With PBEsol, we obtain for a titanium-on-zirconium substitution (TiZr) (11-fold site) in hexagonal Hf2Zr7 [No. 189] (1 in every 21 substituted) a DOS within ~0.4 eV of E_F of 1.155 states/eV per atom.
Calculations on the (111) facet of cubic I6Rb2Re [No. 225] (6.5 Å thin film) with HSE12 (remark: not the ground state) yield a maximum site-projected spin moment of 2.480 Bohr magnetons.
With r2SCAN, we obtain for orthorhombic Ga5N3Se3 [No. 25] a formation energy of -0.48 eV atom⁻¹.
With r2SCAN, we obtain for Li3Nb2VCo3Al3 [Cc] a formation energy of -0.15 eV atom⁻¹.
With PBEsol+D3, we obtain for tetragonal AlCu2InSe4 [No. 121] a calculated energy separation between the highest filled and lowest empty states of 0.000 eV.
With PBEsol, we obtain for the (100) facet of tetragonal Au2EuGe2 [No. 139] (6.6 Å thin film) a γ_surf of 1.00 J/m^2.
Calculations on the (10-10) surface of Sc3Pt2Ag3 [P-62m] (18.8 Å film) with HSE06 (remark: doubtful: it includes the strain energy of another functional's geometry) yield a γ_surf of 1.75 J/m^2.
With r2SCAN, we obtain for Na substituting for Nb in A15 Nb3Sn [Pm-3n] (1 in 24) a substitution energy E_sub of 1.84 eV.
With r2SCAN, we obtain for an aluminum-on-germanium substitution (AlGe) (8-fold site) in trigonal Ge9Pd25 [No. 147] (1 in every 9 substituted) a substitution energy E_sub of -0.69 eV.
Calculations on a neutral In vacancy (site 1 of 2) in Ag12CuIn3 [P4/mmm] (32-atom cell) with PBEsol yield a DOS within ~0.4 eV of E_F of 0.291 states/eV per atom.
With r2SCAN, we obtain for a thallium-on-rubidium substitution (TlRb) (site 2 of 2) in rhombohedral CsI5Rb4 [No. 166] (1 in every 12 substituted) a calculated largest spacing between adjacent energy levels near the Fermi level of 4.271 eV and a calculated energy separation between the highest filled and lowest empty states of 4.271 eV.
Calculations on the (100) facet of tetragonal O4VW [No. 113] (9.4 Å thin film) with HISS (remark: doubtful) yield a calculated band gap of 1.06 eV.
With HSE06, we obtain for the (10-10) facet of hexagonal Ge3La2Zn6 [No. 189] (6.6 Å thin film) (remark: doubtful: it includes the strain energy of another functional's geometry) a γ_surf of 1.04 J/m^2.
With r2SCAN+rVV10, we obtain for a 2D sheet of rhombohedral I2Mg [No. 166] (2-layer stack) a calculated band gap of 4.13 eV.
With HISS, we obtain for monoclinic PSbSnSr2 [No. 11] a calculated band gap of 1.08 eV.
With CAM-B3LYP, we obtain for a neutral oxygen vacancy (VO) in tetragonal LaNi2O4 [No. 88] (28-atom simulation cell) a calculated largest spacing between adjacent energy levels near the Fermi level of 4.409 eV, a calculated energy separation between the highest filled and lowest empty states of 4.409 eV, a M_tot per cell of 4 Bohr magnetons and a maximum site-projected spin moment of 1.560 Bohr magnetons.